r2SCAN gives an In atom (bonded to 6 O; 3.86 Å from the defect) at interstitial H (charge +1; as a hydroxyl; nearest metals Ga at 2.4 Å, Ga at 2.4 Å, In at 2.9 Å, In at 3.1 Å and Ga at 3.1 Å) in amorphous In-Ga-Zn-O (In:Ga:Zn = 2:2:1) (remark: such values missed their lab check, which had only other elements; a learned potential made the glass) a nuclear quadrupole interaction constant C_Q(¹¹⁵In) of 126 MHz and a quadrupole asymmetry parameter η of 0.89.
r2SCAN with semicore states gives an In atom (bonded to 6 O at 2.08 to 2.53 Å) in amorphous In-Ga-Zn oxide (In:Ga:Zn = 3:1:1) (defect-free, quenched sample 4) (remark: such values missed their lab check, which had only other elements; a learned potential made the glass) a nuclear quadrupole interaction constant C_Q(¹¹⁵In) of -293 MHz.
r2SCAN predicts that an In atom (bonded to 6 O at 2.06 to 2.43 Å) (the higher in coupling of 2 such) in amorphous In-Ga-Zn-O (In:Ga:Zn = 4:1:1) (defect-free, quenched sample 3) (remark: such values missed their lab check, which had only other elements; a learned potential made the glass) has a nuclear quadrupole interaction constant C_Q(¹¹⁵In) of 317 MHz and a quadrupole asymmetry parameter η of 0.78.
HSE06 on r2SCAN geometries gives an In atom (bonded to 5 O; to 6 O without the defect; 2.31 Å from the defect) at an O vacancy (charge 0; the missing O was bonded to 3 In; nearest metals In at 1.9 Å, In at 2.0 Å, In at 2.3 Å, In at 3.5 Å and In at 3.8 Å) in amorphous In-Ga-Zn-O (In:Ga:Zn = 10:1:1) (remark: such values missed their lab check, which had only other elements; a learned potential made the glass; it may ionize in a larger cell) a nuclear quadrupole interaction constant C_Q(¹¹⁵In) of 180 MHz.
HSE06 on r2SCAN geometries predicts that an In atom (neighbours O at 2.06, 2.08, 2.08, 2.19 and 2.52 Å; nearest metal In at 3.01 Å; 2.3 Å from the defect) at an O vacancy (charge +2; the missing O was bonded to 1 In and 3 Zn; nearest metals Zn at 2.2 Å, In at 2.3 Å, Zn at 2.5 Å, Zn at 2.5 Å and Zn at 3.4 Å) in amorphous In-Ga-Zn-O (In:Ga:Zn = 3:1:2) (remark: such values missed their lab check, which had only other elements; a learned potential made the glass) has a nuclear quadrupole interaction constant C_Q(¹¹⁵In) of 384 MHz and a quadrupole asymmetry parameter η of 0.71.
r2SCAN with semicore states gives an In atom (bonded to 4 O at 2.02 to 2.16 Å) in amorphous In-Zn-O with In:Zn = 1:1 (defect-free, quenched sample 2) (remark: such values missed their lab check, which had only other elements; a learned potential made the glass) a nuclear quadrupole interaction constant C_Q(¹¹⁵In) of 305 MHz.
HSE06 on r2SCAN geometries predicts that an In atom (bonded to 6 O; 3.57 Å from the defect) at an O vacancy holding one H (charge +1; as H on metal; the missing O was bonded to 3 In and 1 Zn; nearest metals In at 2.1 Å, In at 2.3 Å, Zn at 2.4 Å, In at 2.7 Å and Zn at 3.1 Å) in amorphous In-Ga-Zn-O (In:Ga:Zn = 4:2:3) (remark: such values missed their lab check, which had only other elements; a learned potential made the glass) has a nuclear quadrupole interaction constant C_Q(¹¹⁵In) of 236 MHz.
HSE06 on r2SCAN geometries predicts that an In atom (bonded to 5 O; 3.79 Å from the defect) at an O vacancy holding one H (charge -1; as H on metal; the missing O was bonded to 1 In, 2 Ga and 1 Zn; nearest metals Ga at 1.9 Å, Ga at 2.2 Å, In at 2.3 Å, Ga at 2.9 Å and Zn at 3.0 Å) in amorphous InGaZnO4 with a low mass density of 4.75 g cm⁻³ (remark: such values missed their lab check, which had only other elements; a learned potential made the glass; metals trap two of the electrons, and in HSE06 such forms are almost never as stable as charge +1) has a nuclear quadrupole interaction constant C_Q(¹¹⁵In) of 209 MHz.